First-principles data

At the binary-encounter-Bethe (BEB) theory on Hartree-Fock orbitals with an ωB97M-V threshold level, gaseous Sn(OtBu)4 (name: tetrakis(tert-butoxo)tin) (remark: not checked against measurements) shows an ionization rate constant Kiz for Maxwellian electrons at Te = 2 eV of 7.2e-16 m³/s, an ionization rate constant Kiz for Maxwellian electrons at Te = 3 eV of 6.7e-15 m³/s, an ionization rate constant Kiz for Maxwellian electrons at Te = 5 eV of 5.1e-14 m³/s and an ionization rate constant Kiz for Maxwellian electrons at Te = 10 eV of 3e-13 m³/s.
According to HSE06 hybrid DFT, zirconium replacing aluminum (ZrAl) in alpha-Al2O3 (in its lowest form at each charge) (remark: the supercell may bias an open shell's anisotropy; not checked against measurements) has a (+1/0) charge transition level above the VBM at -1.5% hydrostatic volume change of 6.191 eV, a (+1/0) charge transition level above the VBM at +1.5% hydrostatic volume change of 6.113 eV, an ε(+1/0) − E_VBM at -2% biaxial (001) strain of 6.176 eV, an ε(+1/0) − E_VBM at +2% biaxial (001) strain of 5.890 eV, an ε(+1/0) − E_VBM for the lowest-energy orientation under [100] uniaxial stress at -1% strain of 6.147 eV and an ε(+1/0) − E_VBM for the lowest-energy orientation under [100] uniaxial stress at +1% strain of 6.099 eV.
According to transition-state theory on RPBE//r²SCAN+rVV10, the reaction SiH2Cl* + H* → SiH2* + HCl(g) (elimination from an adsorbed fragment; the group's Cl leaves with the other site's H, and its Si atom bonds to that site) at neighbouring atoms of two dimers in one row (Si-SiH2Cl and Si-H) on 2×1-reconstructed Si(001), otherwise H-terminated (2.36 nm² cell) (remark: not checked against measurements) has a log₁₀ of the first-order rate constant for crossing the barrier from the start of the path, in s⁻¹, at 400 °C of -6.2, a log₁₀ of the first-order rate constant for crossing the barrier from the start of the path, in s⁻¹, at 600 °C of -1.7, a log₁₀ of the first-order rate constant for crossing the barrier from the start of the path, in s⁻¹, at 800 °C of 1.1 and a log₁₀ of the first-order rate constant for crossing the barrier from the start of the path, in s⁻¹, at 1000 °C of 3.1.
At the HSE06 on r²SCAN geometries level, an In atom (with a share of the trapped electrons; neighbours O at 2.18, 2.22, 2.32 and 2.38 Å; nearest metal Zn at 2.67 Å; 1.62 Å from the defect) at an O vacancy holding one H (charge -1; as H on metal; the missing O was bonded to 3 Ga; nearest metals In at 1.6 Å, Zn at 1.7 Å, In at 2.6 Å, Ga at 2.7 Å and Zn at 3.9 Å) in amorphous mixed oxide of indium, gallium and zinc in the atomic proportions 1:2:1 (remark: such values missed their lab check, which had only other elements; a learned potential made the glass; metals trap two of the electrons, and in HSE06 such forms are almost never as stable as charge +1) shows a C_Q (e²qQ/h) of ¹¹⁵In of -310 MHz and a ηQ of 0.43.
According to rev-vdW-DF2, Al(CH3)3 adsorbed on F-precovered (16.7 nm⁻²) Al-terminated RuAl(100) (1.07 nm² cell) (remark: this method missed its lab check on clean surfaces; the surface itself rearranges; an adsorbed state may be short-lived) has a chemisorption or physisorption energy (negative if bound) of -0.42 eV.
According to harmonic transition-state theory on rev-vdW-DF2, the elementary step CF4* + * → CF3* + F* on Ru(0001) (remark: this method missed its lab check on barriers) has a log10(k1/s⁻¹), forward step, T = 200 °C of -2.9, a log10(k1/s⁻¹), forward step, T = 300 °C of 0.0, a log10(k1/s⁻¹), forward step, T = 400 °C of 2.0, a log10 of the backward rate constant in site⁻¹ s⁻¹ at 300 °C and unit coverages of -5.9 and a log10 of the reactive sticking probability at 300 °C of -13.6.
At the r²SCAN+rVV10 level, the etch step (*O)4Si + HF(g) + HF(g) → (*O)3SiF + *OH + HF(g) (HF breaking the Si-O back bond, with a second HF as the proton's relay) on bare α-quartz SiO2(0001), closed by siloxane bridges (1.44 nm² cell) (remark: one edge is a state of the slab's back) shows a computed thin-slab energy gap before the reaction step, taking surface states into account of 6.52 eV and a computed electronic band gap of the thin slab model at the end of the step, including surface states, with any evolved gas removed of 6.24 eV.
According to HISS, Ru on Hf's site in monoclinic HfO2 in P21/c (net spin 2 μB at charge +2 and 3 μB at charge +1) (remark: a lower electronic state was found; such values missed their lab check) has a PL FWHM (0 K, electron capture, initial charge +2) of 0.58 eV.
At the ωB97M-V/SMD//B3LYP-D4 with 12 explicit outer waters level, the aqueous equilibrium [Zr(OH)4(H2O)2] + NH2OH ⇌ [Zr(NH2O)(OH)3(H2O)2] + H2O (ligand, in any protonation state: hydroxylamine) (remark: not checked against measurements, and ωB97M-V/SMD's mean absolute error on binding constants is 1.8 log units) shows a decimal logarithm of the equilibrium constant K at 25 °C of 3.7 and a standard reaction Gibbs energy at 25 °C of -21.1 kJ mol⁻¹.
At the r²SCAN on r²SCAN+rVV10 geometries level, a surface N atom (bonded to Ta, and to 2 Si of the adsorbate; 1.3 Å above the adsorbate-free surface's top heavy atom) beside reacted trisilylamine (split into SiH2 (on N and Ta), 3 × H (on Ta) and H4NSi2 (on N and Ta)) on adsorbate-free cubic-phase TaN(100) with structural distortion (coverage 0.65 per nm²) (remark: the thin slab distorts; the surface is metastable, as it has a lower form; other products may be lower) shows a N Bader charge (ground state) of -2.04 e and a final-state Bader charge of N, including the core-hole charge of -1.62 e.
According to HSE06 hybrid DFT, arsenic replacing carbon (AsC) in 4H-SiC in P6_3mc (4H polytype, hexagonal (h) C site, charge +1) has an As–Si distance to the 3 nearest Si neighbors of 2.17 Å, an As–Si bond-stretching force constant (3 nearest Si neighbours) of 16.8 eV/Å², an As–Si distance (4th nearest Si atom) of 2.20 Å and a k_stretch(As–Si) for the 4th nearest Si of 15.3 eV/Å².
At the ωB97M-V//ωB97X-D3(BJ) level, the gas-phase dissociation Mo(NtBu)(OH)⁻ → Mo(OH) + NtBu⁻ (remark: not checked against measurements) shows an energy of dissociation at 0 K of 5.43 eV.
At the LDA on r²SCAN+rVV10 geometries level, La_Hf–V_O complex at the 180° (110) domain wall in orthorhombic Pca2_1 HfO2 (with the tetragonal pattern reversed and the polar layers in register, charge +1, defect at (0, 0, 0) and (0.25, -0.25, 0.25) of the non-polar parent's cell, 3-fold O site, one defect per 73 Å² of wall) (remark: not checked against measurements; the wall slides freely from some places; uncorrected for its images' field, which can attract the wall) shows an energy of attraction between the defect and the domain wall (negative if they repel) of 1.048 eV.
According to ωB97M-V/SMD//B3LYP-D4 with no outer waters, the aqueous equilibrium [Ge(OH)4] + C3H6O3 ⇌ [Ge(C3H4O3)(OH)2(H2O)] + H2O (ligand, in any protonation state: L-lactate) (remark: not checked against measurements, and ωB97M-V/SMD's mean absolute error on binding constants is 8.1 log units) has a decimal logarithm of the equilibrium constant K at 25 °C of -0.4 and a standard reaction Gibbs energy at 25 °C of 2.5 kJ mol⁻¹.
At the HSE06 on r²SCAN geometries level, 3C-SiC:B (F-43m, [B] = 1.8×10²¹ cm⁻³, 3.7% of C sites) (periodic array of neutral dopants, at the undoped r2SCAN lattice, no spin-orbit coupling) (remark: not checked against measurements; its carriers are neither clearly free nor bound; the valence band edge is ill-defined) shows a doping-induced shift of the lowest level of the split valence band edge (minority spin) of -0.285 eV, a minority-spin spectral weight carried by the lowest level arising from the splitting of the valence band maximum (VBM) of 49 %, an energy shift on doping of the second-lowest component of the split valence band maximum in the minority-spin channel of 0.719 eV and a spectral weight of the 2nd-lowest sublevel of the split VB edge for minority spin of 49 %.
According to ωB97M-V//ωB97X-D3(BJ), the gas-phase dissociation Zn(acac)⁻ → Zn + acac⁻ (acac: acetylacetonato) (remark: not checked against measurements) has an energy of dissociation at 0 K of 0.30 eV.